Simulation summary

AsCdIn3Se4 in #20 by HSE => complexity factor of the electrons in HSE06 0.9, electron mass in HSE06, in the lightest direction 0.12 mₑ, electron mass in HSE06, in the heaviest direction 0.13 mₑ, least vertical distance from the electrons' band to the next, near its edge, in HSE06 1.55 eV, assured complexity factor of the electrons in HSE06 0.9, assured density-of-states mass of the electrons in HSE06 0.12 mₑ
mercury(II) hexafluorosilicate (HgSiF6) in #225 by HSE => complexity factor of the electrons in HSE06 1, electron mass in HSE06, in the lightest direction 0.60 mₑ, electron mass in HSE06, in the heaviest direction 0.60 mₑ, assured complexity factor of the electrons in HSE06 1, assured density-of-states mass of the electrons in HSE06 0.59 mₑ
magnesium selenide (MgSe) in #194 by HSE => complexity factor of the electrons in HSE06 3.6, electron mass in HSE06, in the lightest direction 0.34 mₑ, electron mass in HSE06, in the heaviest direction 0.76 mₑ, least vertical distance from the electrons' band to the next, near its edge, in HSE06 0.11 eV, assured complexity factor of the electrons in HSE06 3.6, assured density-of-states mass of the electrons in HSE06 0.99 mₑ
zinc tin nitride (ZnSnN2) in #26 by HSE => complexity factor of the electrons in HSE06 0.9, electron mass in HSE06, in the lightest direction 0.12 mₑ, electron mass in HSE06, in the heaviest direction 0.13 mₑ, least vertical distance from the electrons' band to the next, near its edge, in HSE06 2.53 eV, assured complexity factor of the electrons in HSE06 0.9, assured density-of-states mass of the electrons in HSE06 0.12 mₑ
GeRu2Zr in #225 by HSE => complexity factor of the electrons in HSE06 11.1, electron mass in HSE06, in the lightest direction 0.86 mₑ, electron mass in HSE06, in the heaviest direction 0.86 mₑ, least vertical distance from the electrons' band to the next, near its edge, in HSE06 0.23 eV, assured complexity factor of the electrons in HSE06 7.6, assured density-of-states mass of the electrons in HSE06 3.05 mₑ
ZnBe2Te3 in Cc by HSE => complexity factor of the electrons in HSE06 3.8, electron mass in HSE06, in the lightest direction 0.28 mₑ, electron mass in HSE06, in the heaviest direction 1.18 mₑ, least vertical distance from the electrons' band to the next, near its edge, in HSE06 0.27 eV, assured complexity factor of the electrons in HSE06 3.3, assured density-of-states mass of the electrons in HSE06 0.88 mₑ
HfSSe in #156 by HSE => complexity factor of the electrons in HSE06 6.9, electron mass in HSE06, in the lightest direction 0.43 mₑ, electron mass in HSE06, in the heaviest direction 2.59 mₑ, least vertical distance from the electrons' band to the next, near its edge, in HSE06 2.71 eV, assured complexity factor of the electrons in HSE06 6.9, assured density-of-states mass of the electrons in HSE06 2.15 mₑ
As2Cl2Mg in #166 by HSE => complexity factor of the electrons in HSE06 18.3, electron mass in HSE06, in the lightest direction 0.23 mₑ, electron mass in HSE06, in the heaviest direction 5.55 mₑ, least vertical distance from the electrons' band to the next, near its edge, in HSE06 1.73 eV, assured complexity factor of the electrons in HSE06 18.3, assured density-of-states mass of the electrons in HSE06 2.37 mₑ
GaN4PZn2 in #121 by HSE => complexity factor of the electrons in HSE06 1, electron mass in HSE06, in the lightest direction 0.29 mₑ, electron mass in HSE06, in the heaviest direction 0.38 mₑ, least vertical distance from the electrons' band to the next, near its edge, in HSE06 1.26 eV, assured complexity factor of the electrons in HSE06 1, assured density-of-states mass of the electrons in HSE06 0.31 mₑ
ScAlCO in P3m1 by HSE => complexity factor of the electrons in HSE06 7, electron mass in HSE06, in the lightest direction 0.41 mₑ, electron mass in HSE06, in the heaviest direction 3.36 mₑ, assured complexity factor of the electrons in HSE06 7, assured density-of-states mass of the electrons in HSE06 2.11 mₑ, least vertical distance from the electrons' band to the next, near its edge, in HSE06, up to 5 eV 3.18 eV
AsGeIrPtS2 in #29 by HSE => complexity factor of the electrons in HSE06 1.7, electron mass in HSE06, in the lightest direction 0.80 mₑ, electron mass in HSE06, in the heaviest direction 2.88 mₑ, least vertical distance from the electrons' band to the next, near its edge, in HSE06 0.16 eV, assured complexity factor of the electrons in HSE06 1, assured density-of-states mass of the electrons in HSE06 1.07 mₑ
LuAgZn2Te4 in R3m by HSE => complexity factor of the electrons in HSE06 6.2, electron mass in HSE06, in the lightest direction 0.37 mₑ, electron mass in HSE06, in the heaviest direction 2.30 mₑ, least vertical distance from the electrons' band to the next, near its edge, in HSE06 1.01 eV, assured complexity factor of the electrons in HSE06 6.2, assured density-of-states mass of the electrons in HSE06 1.73 mₑ
GaAlSi6As2 in R3m by HSE => complexity factor of the electrons in HSE06 11.5, electron mass in HSE06, in the lightest direction 0.25 mₑ, electron mass in HSE06, in the heaviest direction 1.25 mₑ, least vertical distance from the electrons' band to the next, near its edge, in HSE06 0.27 eV, assured complexity factor of the electrons in HSE06 11.5, assured density-of-states mass of the electrons in HSE06 1.74 mₑ
2H-molybdenum diselenide by HSE => complexity factor of the electrons in HSE06 5.8, electron mass in HSE06, in the lightest direction 0.50 mₑ, electron mass in HSE06, in the heaviest direction 0.58 mₑ, least vertical distance from the electrons' band to the next, near its edge, in HSE06 0.62 eV, assured complexity factor of the electrons in HSE06 5.8, assured density-of-states mass of the electrons in HSE06 1.79 mₑ
ordered InSe0.25S0.75 in #31 by HSE => complexity factor of the electrons in HSE06 1.1, electron mass in HSE06, in the lightest direction 0.30 mₑ, electron mass in HSE06, in the heaviest direction 0.96 mₑ, least vertical distance from the electrons' band to the next, near its edge, in HSE06 0.61 eV, assured complexity factor of the electrons in HSE06 1.1, assured density-of-states mass of the electrons in HSE06 0.50 mₑ
AlBBe in #216 by HSE => complexity factor of the electrons in HSE06 3.8, electron mass in HSE06, in the lightest direction 0.26 mₑ, electron mass in HSE06, in the heaviest direction 0.26 mₑ, least vertical distance from the electrons' band to the next, near its edge, in HSE06 1.19 eV, assured complexity factor of the electrons in HSE06 3.8, assured density-of-states mass of the electrons in HSE06 0.63 mₑ
indium phosphide (InP) by HSE => complexity factor of the electrons in HSE06 0.9, electron mass in HSE06, in the lightest direction 0.10 mₑ, electron mass in HSE06, in the heaviest direction 0.10 mₑ, assured complexity factor of the electrons in HSE06 0.9, assured density-of-states mass of the electrons in HSE06 0.09 mₑ, least vertical distance from the electrons' band to the next, near its edge, in HSE06, up to 5 eV 3.07 eV
BiLiSe2 in #156 by HSE => complexity factor of the electrons in HSE06 1.4, electron mass in HSE06, in the lightest direction 0.31 mₑ, electron mass in HSE06, in the heaviest direction 1.12 mₑ, least vertical distance from the electrons' band to the next, near its edge, in HSE06 1.55 eV, assured complexity factor of the electrons in HSE06 1.4, assured density-of-states mass of the electrons in HSE06 0.50 mₑ
AlGaGe2Si4Te2 in #156 by HSE => complexity factor of the electrons in HSE06 6.9, electron mass in HSE06, in the lightest direction 0.39 mₑ, electron mass in HSE06, in the heaviest direction 0.42 mₑ, least vertical distance from the electrons' band to the next, near its edge, in HSE06 0.04 eV, assured complexity factor of the electrons in HSE06 6.9, assured density-of-states mass of the electrons in HSE06 1.46 mₑ
ordered CdSe0.2S0.8 in #160 by HSE => complexity factor of the electrons in HSE06 0.9, electron mass in HSE06, in the lightest direction 0.17 mₑ, electron mass in HSE06, in the heaviest direction 0.17 mₑ, least vertical distance from the electrons' band to the next, near its edge, in HSE06 1.05 eV, assured complexity factor of the electrons in HSE06 0.9, assured density-of-states mass of the electrons in HSE06 0.16 mₑ
InSiPS in P1 by HSE => complexity factor of the electrons in HSE06 2.8, electron mass in HSE06, in the lightest direction 0.27 mₑ, electron mass in HSE06, in the heaviest direction 0.61 mₑ, least vertical distance from the electrons' band to the next, near its edge, in HSE06 0.11 eV, assured complexity factor of the electrons in HSE06 2, assured density-of-states mass of the electrons in HSE06 0.53 mₑ
HgGa2Si6Se2 in P-3m1 by HSE => complexity factor of the electrons in HSE06 2.9, electron mass in HSE06, in the lightest direction 0.70 mₑ, electron mass in HSE06, in the heaviest direction 2.53 mₑ, least vertical distance from the electrons' band to the next, near its edge, in HSE06 0.02 eV, assured complexity factor of the electrons in HSE06 2.9, assured density-of-states mass of the electrons in HSE06 1.89 mₑ
Sr3Lu4O9 in R32 by HSE => complexity factor of the electrons in HSE06 1, electron mass in HSE06, in the lightest direction 0.43 mₑ, electron mass in HSE06, in the heaviest direction 0.49 mₑ, least vertical distance from the electrons' band to the next, near its edge, in HSE06 1.75 eV, assured complexity factor of the electrons in HSE06 1, assured density-of-states mass of the electrons in HSE06 0.46 mₑ
SrCdO2 in R-3m by HSE => complexity factor of the electrons in HSE06 1, electron mass in HSE06, in the lightest direction 0.29 mₑ, electron mass in HSE06, in the heaviest direction 0.31 mₑ, assured complexity factor of the electrons in HSE06 1, assured density-of-states mass of the electrons in HSE06 0.29 mₑ, least vertical distance from the electrons' band to the next, near its edge, in HSE06 4.26 eV